Computed values

compound, symmetry, system, theory, remark, c-axis resistivity scaling figure of merit (ρ_0λ) [10⁻¹⁶ Ω m²]
BaAgAu2Ga intermetallic, #119, -, r²SCAN, -, 25.25
CaRhGa3 intermetallic, #107, -, r²SCAN, -, 12.11
strontium magnesium rhodium germanide (SrMgRh2Ge2), #164, -, r²SCAN, -, 32.34
tantalum nickel silicide (TaNi2Si2), #139, cell parameters taken from HfNi2Si2, PBEsol, -, 14.64
calcium cobalt boride (CaCo3B2), #191, -, r²SCAN, -, 15.24
Sc2PtAg intermetallic, #123, -, r²SCAN, -, 8.804
Zr3AuZn2 intermetallic, #99, -, r²SCAN, -, 106.6
La2Ni2AsP, #187, -, r²SCAN, -, 61.54
SrPt2SiAl, #119, -, r²SCAN, -, 32.25
Ba2Mg3Ga intermetallic, #166, -, PBEsol, -, 16.12
CuNiIn3 intermetallic, #156, -, r²SCAN, -, 20.74
Ir2InSn, P4/mmm, -, r²SCAN, -, 7.428
Ca2RhZn3 intermetallic, #166, -, r²SCAN, -, 19.46
scandium zirconium germanide (ScZrGe), #129, -, r²SCAN, -, 43.23
barium rhodium antimonide (BaRh2Sb), #166, -, r²SCAN, doubtful, 77.19
Ba2ZnCu intermetallic, #123, cell parameters taken from Ba2AuCu, r²SCAN, -, 11.73
barium strontium platinum arsenide (BaSrPt2As2), #164, -, r²SCAN, -, 66.80
ZrWGe2Si2, P4mm, -, r²SCAN, -, 29.00
Pd2In intermetallic, #160, -, r²SCAN, -, 12.11
magnesium lanthanum nickel phosphide (MgLaNi2P2), #164, -, r²SCAN, -, 15.54
gold boride (AuB4), #166, -, r²SCAN, -, 11.60
TaIrRhIn, I-4m2, on the lattice of ZrIrRhIn, PBEsol, -, 11.95
NbNi2Al3 intermetallic, #123, -, r²SCAN, -, 12.11
HfVAl intermetallic, #129, -, PBEsol, -, 16.29